Simulation summary

According to DFT (PBEsol), VGeAl (space group Fdd2, No. 43) has a density of electronic states g(E) within roughly 0.2 eV on either side of the Fermi level of 0.425 states/eV per atom.
According to DFT (PBE), Mg3Al (space group Pm-3m, No. 221) has a density of electronic states g(E) within roughly 0.2 eV on either side of the Fermi level of 0.405 states/eV per atom, an average electron speed at the Fermi level of 10.07 10⁵ m/s, a shear modulus (VRH average) of 24.58 GPa, a Hill-averaged Young's modulus of 62.53 GPa, a C11 of 72.45 GPa and a C12 of 32.35 GPa.
According to r2SCAN meta-GGA, Sr2PtO2S2 (space group Imm2, No. 44) (+1% [001] uniaxial strain) (remark: doubtful) has a density of electronic states g(E) within roughly 0.2 eV on either side of the Fermi level of 0.074 states/eV per atom.
At the DFT-LDA level, SrCa6Sn (space group P4/mmm, No. 123) (remark: doubtful: the k-mesh, or the interpolation on it, may be too coarse) shows a density of electronic states g(E) within roughly 0.2 eV on either side of the Fermi level of 0.827 states/eV per atom.